TaNbMo6 in P4/mmm
functional: PET-OMat-S (machine-learned potential)
lowest ω_opt(Γ) (< 0 if imaginary): 128.2 cm^-1

strontium zirconium oxide (SrZrO3) in R3c
functional: SCAN
remark: doubtful: it includes the strain energy of another functional's geometry
formation energy per atom: -3.7 eV per atom
measured: SrZrO3 (Pnma): formation enthalpy -422.6 kcal/mol (298 K)

Mg2PdIn intermetallic in P4/mmm
functional: HSE06
calculated bandgap: 0.0 eV

ordered ZnS0.4Se0.2Te0.4 in R3m, uniaxial [1-100] strain of +1%
functional: GGA-PBEsol
strain energy: 0.545 meV/atom
uniaxial stress σ (positive in tension): 0.755 GPa

Zn8SO7 in P3m1
functional: r²SCAN
orientation-averaged phonon thermal conductivity at room temperature: 19.75 W m⁻¹ K⁻¹
300 K lattice thermal conductivity (LTC) transverse to the c axis: 19.53 W m⁻¹ K⁻¹
κ_L along the c axis at room temperature: 20.19 W m⁻¹ K⁻¹
κ_l,avg (300 K, no isotope scattering): 20.81 W m⁻¹ K⁻¹

beryllium zinc sulfide (BeZn4S5) in I-4m2, +2.4% isotropic strain within the (001) plane
functional: r²SCAN
unit-cell edge length a: 3.816 Å
length of lattice vector c: 25.91 Å
ρ: 3.793 g/cm^3
average nearest-neighbour interatomic distance: 2.293 Å
d_min(Be–first shell): 2.196 Å
longest Be bond length in the first coordination shell: 2.196 Å

Mg6SeTe5 in R3, +1% biaxial strain in the (10-10) plane
functional: HSE06
calculated bandgap: 3.0 eV

PdCo8 intermetallic in I4/mmm, +2% isotropic strain within the (001) plane
functional: HSE06
remark: doubtful: it relaxed to a cell whose proportions differ from the given one's by over 8%
calculated bandgap: 0.0 eV